1. Ge₂Se₃ (space group R3̄m, #166): r2SCAN+rVV10 maximum phonon wavenumber 263 cm^-1, phonon band center 133 cm^-1, Debye temperature from the mean phonon frequency 255 K, max. phononic bandgap width 11 cm^-1, zero-point vibrational energy 24.7 meV atom⁻¹, mass-specific isochoric heat capacity at 298 K 0.314 J/g·K
2. GaAlP₂ (space group I4̄2d, #122), at T = 300 K: DFT (r2SCAN) median phonon mean free path for heat conduction 850 nm, median phonon group velocity (heat-carrying modes) 3.7 km s⁻¹, median lifetime of the phonons responsible for heat conduction 230 ps
3. CaLaAsTe (space group R3m): DFT (r2SCAN) n (E ⊥ c) 2.974, n_c 2.850
4. Ag₂MgGeS₄ (space group Pmn2₁, #31): DFT (r2SCAN) Ge rms displacement from equilibrium along a, ⟨u_a²⟩^(1/2), at 298 K 0.103 angstrom, rms vibrational amplitude of Ge in the b direction at 298 K 0.107 angstrom, Ge c-axis RMS displacement at 298 K 0.104 angstrom, S rms displacement from equilibrium along a, ⟨u_a²⟩^(1/2), at 298 K 0.127 angstrom, rms vibrational amplitude of S in the b direction at 298 K 0.121 angstrom, S c-axis RMS displacement at 298 K 0.121 angstrom
5. V₂MoSiO₆ (space group P1, #1), at T = 600 K: r2SCAN+U κ_L,a 5.5 W m-1 K-1, κ_ph ∥ b 5.6 W m-1 K-1, lattice thermal conductivity along [001] 6.5 W m-1 K-1
6. PbCdOCl₂ (space group P2₁/c, #14), hole-type charge carriers: r2SCAN with spin–orbit coupling thermopower at 300 K for a doping level of 1e+18 cm⁻³ 646 μV K⁻¹, thermopower at 300 K for a doping level of 1e+19 cm⁻³ 448 μV K⁻¹, thermopower at 300 K for a doping level of 1e+20 cm⁻³ 254 μV K⁻¹, thermopower at 300 K for a doping level of 1e+21 cm⁻³ 88 μV K⁻¹
7. Sb₂Se₃ (space group Fdd2, #43): r2SCAN with spin–orbit coupling (remark: The undoped crystal's own electrons and holes change the coefficient by 10 μV/K or more up to 10¹⁸ per cm³ at 300 K, up to 10¹⁹ at 600 K and up to 10²⁰ at 900 K, and the second set's often at heavier doping and lower temperature too. Those values, of which some even have their sign reversed, hang on the gap, and on giving electrons and holes the same relaxation time. r2SCAN usually makes a gap too narrow. HSE06 gives these bands a gap of 0.39 eV) undoped electrical conductivity over relaxation time along the c axis at 300 K 0.0074 ×10¹⁸ per Ω m s, undoped electrical conductivity over relaxation time along the c axis at 600 K 0.14 ×10¹⁸ per Ω m s, undoped electrical conductivity over relaxation time along the c axis at 900 K 0.55 ×10¹⁸ per Ω m s
8. BaGe2O5 (space group Cmce), at 300 K: DFT (r2SCAN) median group speed of heat-carrying modes in the direction of best heat conduction 2.2 km s⁻¹, median lifetime of phonons carrying heat along the best-conducting direction 8.2 ps
9. LaMn2SiN (space group Cmcm), at 600 K: DFT (r2SCAN) intragranular κ_lat along the a axis (grain size 100 nm) 3.7 W m-1 K-1, κ_L ∥ b (within one 100 nm grain) 2.8 W m-1 K-1, lattice contribution to the thermal conductivity along c within one grain of size 100 nm 3.7 W m-1 K-1
10. AgScSe₂ (space group P3̄m1, #164): DFT (r2SCAN) mass-specific isochoric heat capacity at 298 K 0.308 J/g·K
11. LuCuW₂O₈ (space group P2/c, #13): DFT (r2SCAN) electron Fröhlich coupling constant 3.39, electron polaron binding energy 169 meV, electron effective mass including polaronic renormalisation 7.9 m0, hole Fröhlich coupling constant 3.10, binding energy E_pol of a hole polaron 153 meV, polaronic hole mass 5.3 m0
12. K₃SbS₃ (space group P2₁3, #198): r2SCAN+rVV10 mean phonon frequency ⟨ω⟩ for K atoms 113 cm^-1, mean phonon frequency ⟨ω⟩ for Sb atoms 121 cm^-1, mean phonon frequency ⟨ω⟩ for S atoms 192 cm^-1
13. La₃NiGaS₇ (space group P6₃, #173), at T = 300 K: DFT (r2SCAN) phonon thermal conductivity (κ_ph) 1.8 W m-1 K-1, isotopically pure lattice thermal conductivity 1.8 W m-1 K-1, polycrystalline lattice thermal conductivity (100 nm grain size) 1.2 W m-1 K-1, lattice thermal diffusivity α_L 1.1 mm²/s, isochoric heat capacity per unit volume 1.68 MJ/(m³ K), anharmonic phonon line width in % of frequency (heat-capacity-weighted average) 2.4
14. CdI2-type MgCl₂: r2SCAN+rVV10 ΔE_f -2.23 eV per atom; vs lab value: MgCl2 (R-3m): formation enthalpy = -642 kJ/mol (standard enthalpy, from Born-Haber cycle data)
15. CuAlTeSe (space group I2₁2₁2₁, #24): r2SCAN with spin–orbit coupling (remark: The undoped crystal's own electrons and holes change the coefficient by 10 μV/K or more up to 10¹⁸ per cm³ at 900 K, and the second set's often at heavier doping and lower temperature too. Those values hang on the gap, and on giving electrons and holes the same relaxation time. r2SCAN usually makes a gap too narrow. HSE06 gives these bands a gap of 1.70 eV) a-axis Seebeck coefficient α_a (undoped, T = 600 K) -621 μV K⁻¹, a-axis Seebeck coefficient α_a (undoped, T = 900 K) -412 μV K⁻¹, undoped thermopower at 600 K with ∇T along b -594 μV K⁻¹, undoped thermopower at 900 K with ∇T along b -399 μV K⁻¹, thermoelectric power of the undoped crystal parallel to the c axis at 600 K -600 μV K⁻¹, thermoelectric power of the undoped crystal parallel to the c axis at 900 K -419 μV K⁻¹
16. Sc₃O₂F₅ (space group Pnma, #62), at T = 600 K: DFT (r2SCAN) median phonon mean free path for heat conduction 5.1 nm, median phonon group velocity (heat-carrying modes) 3.6 km s⁻¹, median lifetime of the phonons responsible for heat conduction 1.3 ps